Simulation summary

Al₂GaAs₃ (space group P3m1) (+1.6% equibiaxial strain in (112̄0)) was studied in PET-OMat-S (machine-learned potential), where its E(ε) − E(0) equals 5.163 meV atom⁻¹ and its mean in-plane stress (negative in compression) equals 2.166 GPa.

Within GGA-PBEsol, GaPdRuTi (space group I4̄m2) is found to have an elastic tensor component C13 of 171.2 GPa, an elastic tensor component C33 of 282.1 GPa, an elastic tensor component C44 of 97.64 GPa, a direction-averaged Drude plasma frequency of 4.372 eV, a bare in-plane plasma frequency ω_p,ab of 1.380 eV and a Drude ħω_p (c-axis component) of 7.317 eV.

CdZn2Te3 (space group Cc) (-0.75% biaxial strain in the (001) plane) was studied in r2SCAN meta-GGA, where its calculated band gap equals 1.54 eV.

Within GGA-PBEsol, SnTiPb₂O₆ (space group P4mm) (remark: without LO-TO splitting) is found to have a highest Γ-point phonon frequency of 731 cm-1.

LuSc₂LaO₆ (space group P3m1) was studied in LDA (VWN), where its electron band mass equals 1.15 mₑ.

BiCu₃Se₄ (space group I4̄2m) was studied in optB88-vdW, where its electronic DOS in a window of about ±0.4 eV centered on the Fermi energy equals 0.587 states/eV per atom.

ordered AlP₀.₈As₀.₂ (space group Imm2) was studied in vdW-DF3-opt2, where its hole effective mass (harmonic mean over directions) equals 0.442 mₑ.

Within HLE16, SnGeSi₄ (space group I4̄m2) (-0.75% equibiaxial strain in (001)) is found to have a calculated band gap of 1.05 eV.